Calculated properties

r²SCAN+rVV10 gives Te substituting for Br in Cs2VBr6 [Fm-3m] (1 in 24) (remark: doubtful: the cells may differ in a second way, such as a distortion that only some of them made, so their differences needn't come from the stated change) a density of electronic states g(E) within roughly 0.4 eV on either side of the Fermi level of 0.280 states/eV per atom, a spin polarisation near the Fermi level of 80.86 % and a max. atomic spin moment m_s of 1.533 μB.

r2SCAN meta-GGA predicts that the point defect Si(C) (next to 3 Ti and 3 Zr) in Zr2Ti2VC5 [R-3m, rhombohedral] (1 in 20) has a density of electronic states g(E) within roughly 0.4 eV on either side of the Fermi level of 0.258 states/eV per atom.

r2SCAN meta-GGA predicts that the point defect Cd(Zn) (next to 3 Hf, 8 Ni and 3 Zn) in HfNi3Zn2 [P-3m1, trigonal] (1 in 12) has a density of electronic states g(E) within roughly 0.4 eV on either side of the Fermi level of 0.575 states/eV per atom.

MS-PBEl gives SrZrCu10 [Pmmm, orthorhombic] a density of electronic states g(E) within roughly 0.4 eV on either side of the Fermi level of 0.529 states/eV per atom.